Simulation summary

With hybrid DFT (HSE06), we obtain for the P–B complex (P_Si–B_Si) in zircon-type hafnium silicate (lowest-energy configuration for each charge state) (remark: not checked against measurements) a ΔV_rel (q = +1, EF = EV) of -7.4 Å3 and a V_rel (q = +1, EF = CBM) of -3.5 Å3.

With DFT (r2SCAN), we obtain for N on O's site next to Ta on Zr's site in monoclinic ZrO2 [P21/c] (in its lowest form at each charge) (remark: the pair may not be bound; not checked against measurements) a ΔV_rel (q = +3, EF = EV) of -0.8 Å3 and a V_rel (q = +3, EF = CBM) of -0.5 Å3.

Calculations on Al on Si's site next to B on C's site in 3C-SiC [F-43m] (in its lowest form at each charge) with DD-r²SCAN (remark: the pair may not be bound; not checked against measurements) yield a ΔV_rel (q = -2, EF = EV) of 9.3 Å3, a V_rel (q = -2, EF = CBM) of 9.9 Å3, a linear strain dependence of the formation energy under in-plane biaxial tension on (001), defect charge -2, Fermi level pinned at the valence band edge of -184 meV/%, a lowest slope of formation energy vs. tensile strain among defect orientations, uniaxial stress along [110], charge -2, Fermi level at the valence band maximum of -101 meV/% and an upper limit over orientations of the formation energy vs. tensile strain slope, uniaxial stress along [110], charge -2, Fermi energy at the valence band edge of -94 meV/%.

Calculations on the O–W complex (O_i–W_In) in bixbyite indium(III) oxide [Ia-3] (lowest-energy configuration for each charge state) with DFT (r2SCAN) (remark: not checked against measurements) yield a ΔV_rel (q = +3, EF = EV) of 7.6 Å3, a V_rel (q = +3, EF = CBM) of 23.8 Å3, a lower bound over defect orientations of the formation energy change per unit tensile biaxial strain in the (001) plane, charge +3, Fermi level at VBM of -105 meV/%, a maximum dE_f/dε over defect orientations for biaxial tensile strain in the (001) plane, q = +3, EF at the VBM of -45 meV/%, a lowest slope of formation energy vs. tensile strain among defect orientations, uniaxial stress along [110], charge +3, Fermi level at the valence band maximum of -60 meV/% and an upper limit over orientations of the formation energy vs. tensile strain slope, uniaxial stress along [110], charge +3, Fermi energy at the valence band edge of -4 meV/%.

With DD-r²SCAN, we obtain for the vacancy–Cl complex (V_O–Cl_O) in copper(I) oxide [Pn-3m] (lowest-energy configuration for each charge state) (remark: not checked against measurements) a ΔV_rel (q = -1, EF = EV) of -12.7 Å3, a V_rel (q = -1, EF = CBM) of -16.1 Å3, a lower bound over defect orientations of the formation energy change per unit tensile biaxial strain in the (001) plane, charge -1, Fermi level at VBM of 10 meV/%, a maximum dE_f/dε over defect orientations for biaxial tensile strain in the (001) plane, q = -1, EF at the VBM of 55 meV/%, a lowest slope of formation energy vs. tensile strain among defect orientations, uniaxial stress along [110], charge -1, Fermi level at the valence band maximum of -46 meV/% and an upper limit over orientations of the formation energy vs. tensile strain slope, uniaxial stress along [110], charge -1, Fermi energy at the valence band edge of 78 meV/%.

Calculations on the vacancy–O complex (V_Al–O_i) in aluminum [Fm-3m] with DFT (r2SCAN) yield an Ω_rel (supercell size: 216 sites) of 4.6 Å3, a separation between the defect atom and its nearest Al neighbour of 1.80 angstrom and a distance from the O defect atom to the center of the vacant site of 1.75 angstrom.

With hybrid DFT (HSE06), we obtain for Mg on Al's site next to Sr on La's site in rhombohedral LaAlO3 [R-3c] (in its lowest form at each charge) (remark: rough, as the host's stress is far from linear; not checked against measurements) a V_rel (q = 0) of 12.4 Å3, a biaxial strain coefficient of the formation energy, (001) plane, tensile strain positive, charge state q = 0 of -293 meV/%, a strain derivative of the defect formation energy for uniaxial stress along [100] (tensile strain positive), charge state 0, minimum over defect orientations of -88 meV/% and a strain derivative of the defect formation energy for uniaxial stress along [100] (tensile strain positive), charge state 0, maximum over defect orientations of -33 meV/%.

With DD-r²SCAN, we obtain for the Sc–C complex (Sc_Hf–C_O) in o-hafnia [Pca21] (lowest-energy configuration for each charge state) (remark: not checked against measurements) a ΔV_rel (q = +2, EF = EV) of 4.4 Å3 and a V_rel (q = +2, EF = CBM) of 8.1 Å3.

With DFT (r2SCAN), we obtain for Mg on C's site next to interstitial H in C [Fd-3m] (in its lowest form at each charge) a ΔV_rel (q = -1, EF = EV) of 13.3 Å3, a V_rel (q = -1, EF = CBM) of 12.4 Å3, a lower bound over defect orientations of the formation energy change per unit tensile biaxial strain in the (001) plane, charge -1, Fermi level at VBM of -676 meV/%, a maximum dE_f/dε over defect orientations for biaxial tensile strain in the (001) plane, q = -1, EF at the VBM of -649 meV/%, a lowest slope of formation energy vs. tensile strain among defect orientations, uniaxial stress along [110], charge -1, Fermi level at the valence band maximum of -403 meV/% and an upper limit over orientations of the formation energy vs. tensile strain slope, uniaxial stress along [110], charge -1, Fermi energy at the valence band edge of -237 meV/%.

Calculations on F on O's site next to La on Zr's site in ZrSiO4 [I41/amd] (in its lowest form at each charge) with DD-r²SCAN (remark: not checked against measurements) yield a ΔV_rel (q = +1, EF = EV) of 18.0 Å3 and a V_rel (q = +1, EF = CBM) of 22.3 Å3.

Calculations on the Si–Be complex (Si_Ga–Be_Ga) in β-gallium(III) oxide (lowest-energy configuration for each charge state) with DD-r²SCAN (remark: not checked against measurements) yield a ΔV_rel (q = +1, EF = EV) of -10.2 Å3 and a V_rel (q = +1, EF = CBM) of -3.1 Å3.

Calculations on a H interstitial defect in molybdenum disilicide [I4/mmm] (most favorable position, H surrounded by 2 Si and 2 Mo atoms) with DFT (r2SCAN) (remark: rough, from a coarse k-mesh) yield an Ω_rel of 2.8 Å3.